Crystal, System, Method, Remark, Result
gaseous GeF3, name: trifluorogermyl radical, binary-encounter-Bethe (BEB) theory on G0W0 levels//ωB97X-D3(BJ), not checked against measurements, "electron-impact ionization rate coefficient (Maxwellian electrons, kT = 2 eV) 2.7e-17 m³/s; electron-impact ionization rate coefficient (Maxwellian electrons, kT = 3 eV) 3.7e-16 m³/s; electron-impact ionization rate coefficient (Maxwellian electrons, kT = 5 eV) 3.8e-15 m³/s; electron-impact ionization rate coefficient (Maxwellian electrons, kT = 10 eV) 2.8e-14 m³/s"
gaseous CoFCl, name: chlorofluorocobalt, binary-encounter-Bethe (BEB) theory on G0W0 levels//ωB97X-D3(BJ), not checked against measurements, "electron-impact ionization rate coefficient (Maxwellian electrons, kT = 2 eV) 8.6e-17 m³/s; electron-impact ionization rate coefficient (Maxwellian electrons, kT = 3 eV) 9.2e-16 m³/s; electron-impact ionization rate coefficient (Maxwellian electrons, kT = 5 eV) 7.2e-15 m³/s; electron-impact ionization rate coefficient (Maxwellian electrons, kT = 10 eV) 4.3e-14 m³/s"
gaseous Sc(NMe2)3, name: tris(dimethylamido)scandium, binary-encounter-Bethe (BEB) theory on Hartree-Fock orbitals with an ωB97M-V threshold, not checked against measurements, "electron-impact ionization rate coefficient (Maxwellian electrons, kT = 2 eV) 1.1e-15 m³/s; electron-impact ionization rate coefficient (Maxwellian electrons, kT = 3 eV) 6.9e-15 m³/s; electron-impact ionization rate coefficient (Maxwellian electrons, kT = 5 eV) 3.9e-14 m³/s; electron-impact ionization rate coefficient (Maxwellian electrons, kT = 10 eV) 1.9e-13 m³/s"
gaseous Sn(O)Me, name: methyloxotin, binary-encounter-Bethe (BEB) theory on G0W0 levels//ωB97X-D3(BJ), not checked against measurements, "electron-impact ionization rate coefficient (Maxwellian electrons, kT = 2 eV) 3.7e-16 m³/s; electron-impact ionization rate coefficient (Maxwellian electrons, kT = 3 eV) 2.6e-15 m³/s; electron-impact ionization rate coefficient (Maxwellian electrons, kT = 5 eV) 1.5e-14 m³/s; electron-impact ionization rate coefficient (Maxwellian electrons, kT = 10 eV) 7.1e-14 m³/s"
gaseous InFI2, name: fluorodiiodoindium, binary-encounter-Bethe (BEB) theory on G0W0 levels//ωB97X-D3(BJ), not checked against measurements, "electron-impact ionization rate coefficient (Maxwellian electrons, kT = 2 eV) 5.6e-16 m³/s; electron-impact ionization rate coefficient (Maxwellian electrons, kT = 3 eV) 4.4e-15 m³/s; electron-impact ionization rate coefficient (Maxwellian electrons, kT = 5 eV) 2.6e-14 m³/s; electron-impact ionization rate coefficient (Maxwellian electrons, kT = 10 eV) 1.2e-13 m³/s"
gaseous SrBr2, name: strontium dibromide, binary-encounter-Bethe (BEB) theory on G0W0 levels//ωB97X-D3(BJ), not checked against measurements, "electron-impact ionization rate coefficient (Maxwellian electrons, kT = 2 eV) 8.2e-16 m³/s; electron-impact ionization rate coefficient (Maxwellian electrons, kT = 3 eV) 5.8e-15 m³/s; electron-impact ionization rate coefficient (Maxwellian electrons, kT = 5 eV) 3.1e-14 m³/s; electron-impact ionization rate coefficient (Maxwellian electrons, kT = 10 eV) 1.3e-13 m³/s"
gaseous TiCpH2, name: (cyclopentadienyl)dihydridotitanium, binary-encounter-Bethe (BEB) theory on Hartree-Fock orbitals with an ωB97M-V threshold, not checked against measurements, "electron-impact ionization rate coefficient (Maxwellian electrons, kT = 2 eV) 6.1e-16 m³/s; electron-impact ionization rate coefficient (Maxwellian electrons, kT = 3 eV) 4.2e-15 m³/s; electron-impact ionization rate coefficient (Maxwellian electrons, kT = 5 eV) 2.4e-14 m³/s; electron-impact ionization rate coefficient (Maxwellian electrons, kT = 10 eV) 1.1e-13 m³/s"
gaseous LuMe3, name: trimethyllutetium, binary-encounter-Bethe (BEB) theory on G0W0 levels//ωB97X-D3(BJ), not checked against measurements, "electron-impact ionization rate coefficient (Maxwellian electrons, kT = 2 eV) 6.5e-16 m³/s; electron-impact ionization rate coefficient (Maxwellian electrons, kT = 3 eV) 4.5e-15 m³/s; electron-impact ionization rate coefficient (Maxwellian electrons, kT = 5 eV) 2.6e-14 m³/s; electron-impact ionization rate coefficient (Maxwellian electrons, kT = 10 eV) 1.2e-13 m³/s"
gaseous NbH2, name: niobium dihydride, binary-encounter-Bethe (BEB) theory on G0W0 levels//ωB97X-D3(BJ), not checked against measurements, "electron-impact ionization rate coefficient (Maxwellian electrons, kT = 2 eV) 8.6e-16 m³/s; electron-impact ionization rate coefficient (Maxwellian electrons, kT = 3 eV) 4.8e-15 m³/s; electron-impact ionization rate coefficient (Maxwellian electrons, kT = 5 eV) 2.2e-14 m³/s; electron-impact ionization rate coefficient (Maxwellian electrons, kT = 10 eV) 8e-14 m³/s"
gaseous SiCl2(py), name: dichloro(pyridine)silicon, binary-encounter-Bethe (BEB) theory on G0W0 levels//ωB97X-D3(BJ), not checked against measurements, "electron-impact ionization rate coefficient (Maxwellian electrons, kT = 2 eV) 9.7e-16 m³/s; electron-impact ionization rate coefficient (Maxwellian electrons, kT = 3 eV) 6.6e-15 m³/s; electron-impact ionization rate coefficient (Maxwellian electrons, kT = 5 eV) 3.8e-14 m³/s; electron-impact ionization rate coefficient (Maxwellian electrons, kT = 10 eV) 1.8e-13 m³/s"
gaseous NF, name: nitrogen monofluoride, binary-encounter-Bethe (BEB) theory on G0W0 levels//ωB97X-D3(BJ), not checked against measurements, "electron-impact ionization rate coefficient (Maxwellian electrons, kT = 2 eV) 1.4e-17 m³/s; electron-impact ionization rate coefficient (Maxwellian electrons, kT = 3 eV) 1.7e-16 m³/s; electron-impact ionization rate coefficient (Maxwellian electrons, kT = 5 eV) 1.7e-15 m³/s; electron-impact ionization rate coefficient (Maxwellian electrons, kT = 10 eV) 1.2e-14 m³/s"
gaseous CuHCl, name: chlorohydridocopper, binary-encounter-Bethe (BEB) theory on Hartree-Fock orbitals with an ωB97M-V threshold, not checked against measurements, "electron-impact ionization rate coefficient (Maxwellian electrons, kT = 2 eV) 1.9e-16 m³/s; electron-impact ionization rate coefficient (Maxwellian electrons, kT = 3 eV) 1.6e-15 m³/s"
gaseous Ti(NH3), name: amminetitanium, binary-encounter-Bethe (BEB) theory on G0W0 levels//ωB97X-D3(BJ), not checked against measurements, "electron-impact ionization rate coefficient (Maxwellian electrons, kT = 2 eV) 5.3e-15 m³/s; electron-impact ionization rate coefficient (Maxwellian electrons, kT = 3 eV) 1.7e-14 m³/s; electron-impact ionization rate coefficient (Maxwellian electrons, kT = 5 eV) 5e-14 m³/s; electron-impact ionization rate coefficient (Maxwellian electrons, kT = 10 eV) 1.3e-13 m³/s"
gaseous MnCp(CO)(N2), name: carbonyl(cyclopentadienyl)(dinitrogen)manganese, binary-encounter-Bethe (BEB) theory on G0W0 levels//ωB97X-D3(BJ), not checked against measurements; a ground state's spin is unsure, "electron-impact ionization rate coefficient (Maxwellian electrons, kT = 2 eV) 1.2e-15 m³/s; electron-impact ionization rate coefficient (Maxwellian electrons, kT = 3 eV) 6.4e-15 m³/s; electron-impact ionization rate coefficient (Maxwellian electrons, kT = 5 eV) 3.3e-14 m³/s; electron-impact ionization rate coefficient (Maxwellian electrons, kT = 10 eV) 1.5e-13 m³/s"
gaseous MoCl3(NMe2), name: trichloro(dimethylamido)molybdenum, binary-encounter-Bethe (BEB) theory on G0W0 levels//ωB97X-D3(BJ), not checked against measurements, "electron-impact ionization rate coefficient (Maxwellian electrons, kT = 2 eV) 6.9e-16 m³/s; electron-impact ionization rate coefficient (Maxwellian electrons, kT = 3 eV) 5.4e-15 m³/s; electron-impact ionization rate coefficient (Maxwellian electrons, kT = 5 eV) 3.4e-14 m³/s; electron-impact ionization rate coefficient (Maxwellian electrons, kT = 10 eV) 1.7e-13 m³/s"
gaseous LaPhCl2, name: dichloro(phenyl)lanthanum, binary-encounter-Bethe (BEB) theory on Hartree-Fock orbitals with an ωB97M-V threshold, not checked against measurements, "electron-impact ionization rate coefficient (Maxwellian electrons, kT = 2 eV) 8.2e-16 m³/s; electron-impact ionization rate coefficient (Maxwellian electrons, kT = 3 eV) 6.1e-15 m³/s; electron-impact ionization rate coefficient (Maxwellian electrons, kT = 5 eV) 3.7e-14 m³/s; electron-impact ionization rate coefficient (Maxwellian electrons, kT = 10 eV) 1.8e-13 m³/s"
gaseous Ru(C4H6)(CO)3, name: (butadiene)tricarbonylruthenium, binary-encounter-Bethe (BEB) theory on G0W0 levels//ωB97X-D3(BJ), not checked against measurements, "electron-impact ionization rate coefficient (Maxwellian electrons, kT = 2 eV) 8.6e-16 m³/s; electron-impact ionization rate coefficient (Maxwellian electrons, kT = 3 eV) 5.9e-15 m³/s; electron-impact ionization rate coefficient (Maxwellian electrons, kT = 5 eV) 3.4e-14 m³/s; electron-impact ionization rate coefficient (Maxwellian electrons, kT = 10 eV) 1.7e-13 m³/s"
gaseous SiH(NMe2)2, name: bis(dimethylamido)hydridosilicon, binary-encounter-Bethe (BEB) theory on G0W0 levels//ωB97X-D3(BJ), not checked against measurements, "electron-impact ionization rate coefficient (Maxwellian electrons, kT = 2 eV) 1e-15 m³/s; electron-impact ionization rate coefficient (Maxwellian electrons, kT = 3 eV) 6.2e-15 m³/s; electron-impact ionization rate coefficient (Maxwellian electrons, kT = 5 eV) 3.3e-14 m³/s; electron-impact ionization rate coefficient (Maxwellian electrons, kT = 10 eV) 1.6e-13 m³/s"
gaseous SiCl, name: chlorosilylidyne radical, binary-encounter-Bethe (BEB) theory on G0W0 levels//ωB97X-D3(BJ), not checked against measurements, "electron-impact ionization rate coefficient (Maxwellian electrons, kT = 2 eV) 5.8e-16 m³/s; electron-impact ionization rate coefficient (Maxwellian electrons, kT = 3 eV) 3.2e-15 m³/s; electron-impact ionization rate coefficient (Maxwellian electrons, kT = 5 eV) 1.6e-14 m³/s; electron-impact ionization rate coefficient (Maxwellian electrons, kT = 10 eV) 6.6e-14 m³/s"
gaseous Co(NO), name: nitrosylcobalt, binary-encounter-Bethe (BEB) theory on Hartree-Fock orbitals with an ωB97M-V threshold, "not checked against measurements; its ionization threshold is unsure; Hartree-Fock's electronic state differs from DFT's, so it's rougher; a ground state's spin is unsure; spin-contaminated; lacks the spin-orbit correction", "electron-impact ionization rate coefficient (Maxwellian electrons, kT = 2 eV) 5e-16 m³/s; electron-impact ionization rate coefficient (Maxwellian electrons, kT = 3 eV) 2.7e-15 m³/s; electron-impact ionization rate coefficient (Maxwellian electrons, kT = 5 eV) 1.3e-14 m³/s; electron-impact ionization rate coefficient (Maxwellian electrons, kT = 10 eV) 5.2e-14 m³/s"
gaseous Zr(NMe2)4, name: tetrakis(dimethylamido)zirconium (TDMAZ), binary-encounter-Bethe (BEB) theory on G0W0 levels//ωB97X-D3(BJ), not checked against measurements, "electron-impact ionization rate coefficient (Maxwellian electrons, kT = 2 eV) 1.9e-15 m³/s; electron-impact ionization rate coefficient (Maxwellian electrons, kT = 3 eV) 1.2e-14 m³/s; electron-impact ionization rate coefficient (Maxwellian electrons, kT = 5 eV) 6.5e-14 m³/s; electron-impact ionization rate coefficient (Maxwellian electrons, kT = 10 eV) 3e-13 m³/s"
gaseous Te(iPr), name: isopropyltellurium, binary-encounter-Bethe (BEB) theory on G0W0 levels//ωB97X-D3(BJ), not checked against measurements; a structure keeps a stray imaginary mode, "electron-impact ionization rate coefficient (Maxwellian electrons, kT = 2 eV) 1e-15 m³/s; electron-impact ionization rate coefficient (Maxwellian electrons, kT = 3 eV) 6e-15 m³/s; electron-impact ionization rate coefficient (Maxwellian electrons, kT = 5 eV) 3e-14 m³/s; electron-impact ionization rate coefficient (Maxwellian electrons, kT = 10 eV) 1.3e-13 m³/s"
gaseous VCpF, name: (cyclopentadienyl)fluorovanadium, binary-encounter-Bethe (BEB) theory on Hartree-Fock orbitals with an ωB97M-V threshold, not checked against measurements, "electron-impact ionization rate coefficient (Maxwellian electrons, kT = 2 eV) 4.9e-16 m³/s; electron-impact ionization rate coefficient (Maxwellian electrons, kT = 3 eV) 3.3e-15 m³/s; electron-impact ionization rate coefficient (Maxwellian electrons, kT = 5 eV) 1.9e-14 m³/s; electron-impact ionization rate coefficient (Maxwellian electrons, kT = 10 eV) 9.5e-14 m³/s"
gaseous ZrCp(NH2), name: amido(cyclopentadienyl)zirconium, binary-encounter-Bethe (BEB) theory on G0W0 levels//ωB97X-D3(BJ), not checked against measurements, "electron-impact ionization rate coefficient (Maxwellian electrons, kT = 2 eV) 3e-15 m³/s; electron-impact ionization rate coefficient (Maxwellian electrons, kT = 3 eV) 1.3e-14 m³/s; electron-impact ionization rate coefficient (Maxwellian electrons, kT = 5 eV) 5.2e-14 m³/s; electron-impact ionization rate coefficient (Maxwellian electrons, kT = 10 eV) 2e-13 m³/s"